DFT results

- Al6Re in Cmcm, Re self-interstitial: r2SCAN (remark: not checked against measurements; a lower path may exist) migration volume (along c) -5.1 Å³, Vineyard attempt frequency (along c) 24 THz, magnitude of the saddle's imaginary frequency (along c) 1.0 THz